Computed values

Calculations on a vacancy on the Ga site near the interface of SiO₂ on both polar surfaces of GaN (5.9 Å deep in GaN from interface 1, the Ga-polar (0001) face of GaN in contact with SiO₂, 4-fold N coordinated) with DFT-HSE06 (remark: one site in one model) yield an integrated spin density in charge state 0 of 3 Bohr magnetons, a shortest N-N distance across the vacancy in charge state 0 of 3.42 Å and a maximum on-site spin moment from Hirshfeld partitioning, on N, charge state 0 of 0.71 Bohr magnetons.
Calculations on a Si monovacancy near the interface between SiO₂ and Si(111) (depth 1.5 Å in Si (interface 2), site coordinated by 4 Si) with DFT-HSE06 (remark: one site in one model; shallow levels aren't counted; includes a wider rearrangement of the stack; the carrier is trapped on other atoms nearby) yield a thermodynamically stable charge state with the Fermi level at the Si valence band maximum of 0.00 e and a stable charge state at the Si CBM of -1 e.
With DFT-HSE06, we obtain for a defect pair of N incorporated on the O sublattice and an O vacancy in zircon-type ZrSiO₄ (charge +2, spin 1/2, about Cs symmetry, nucleus: O with 1 Si at 1.63 Å and 2 Zr at 2.10 to 2.37 Å, 2.94 Å from the atom with the most spin, mean of 2 alike) an isotropic part of the ¹⁷O hyperfine tensor of -4.75 MHz, an electron–nuclear dipolar coupling constant T for ¹⁷O (A∥ = A_iso + 2T) of -2.45 MHz, an electric quadrupole interaction constant eQV_zz/h of O-17 of -2.79 MHz, an asymmetry parameter η of 0.83, a spin density integrated over the atom's Voronoi cell of 0.013 electrons and an integrated s spin density inside the atomic PAW sphere of 0.001 electrons.
With r2SCAN on r2SCAN+rVV10 geometries, we obtain for an O atom (in C4H12NO3Si; bonded to 2 O) of the adsorbed product of the step O-SiH2(NEt2)* + O3 → O-SiH(NEt2)(OOOH)* (earlier: SiH2(NEt2)2 binds at O-H and loses NEt2 as HNEt2) on α-cristobalite SiO₂(101) with 4.9 Q³ silanols/nm² (0.61 nm⁻² coverage) (remark: the product may have lower forms; less sure, as electrons probably drifted into a level that the hole pulls down) a Bader charge of O with the core hole (hole charge included) of 0.03 e and a Bader electron gain ΔN of the adsorbate in response to core ionization (overestimates the transferred charge) of 0.14.
Calculations on the gas-phase dissociation AsMe2(OiPr)⁺ → AsMe(OiPr)⁺ + CH3 with ωB97M-V//ωB97X-D3(BJ) (remark: not checked against measurements) yield a ΔE_diss(0 K) of 1.79 eV.
With DFT-HSE06, we obtain for the C_Si defect near the polar-face SiO₂/4H-SiC interface (5.2 Å into amorphous SiO₂ from interface 2 (C face, (000-1), of 4H-SiC), site bonded to 4 O) (remark: one site in one model; a metastable level; not converged with the cell's size; this method missed its lab check) an E(-1/-2) − E_V in terms of the 4H-SiC valence band edge of 2.54 eV, a -1/-2 transition level below the CBM of 4H-SiC of 0.59 eV, a -1/-2 trap level above the valence band edge of amorphous SiO₂ of 4.70 eV and a depth of the (-1/-2) defect level below the conduction band edge of amorphous SiO₂ of 2.77 eV.
With DFT-r2SCAN, we obtain for an O atom (bonded to 3 Ga; 3.80 Å from the defect) at interstitial H (charge +1; as a hydroxyl; nearest metals Ga at 2.4 Å, Ga at 2.5 Å, Ga at 2.8 Å, Ga at 3.0 Å and Ga at 3.1 Å) in amorphous Ga2O3 (remark: not checked against measurements; a learned potential made the glass; includes a lasting rearrangement of the glass; without the cell's charged background, about 0.2 eV higher per unit of positive charge; with the core hole its sign may differ) an O 1s binding energy shift without final-state effects, relative to the O average in the defect-free film of 0.18 eV and an O 1s binding energy shift in the initial-state approximation, relative to the same atom without the defect of 0.14 eV.
Calculations on the reaction H2O(g) → OH* + H* (dissociative adsorption; OH goes to the Ga atom and H to the As atom) at a threefold atom at the trench's edge and the dimer atom that it bears (bare Ga and bare As) on clean β2(2×4)-reconstructed GaAs(001) (lateral cell area of 2.55 nm²) with HSE06-D3(BJ)//r2SCAN+rVV10 (remark: not checked against measurements) yield an adsorption energy of the reactant before it reacts (negative values mean binding) of -0.83 eV and a ΔE_rxn from the separated reactants to the product of -0.56 eV.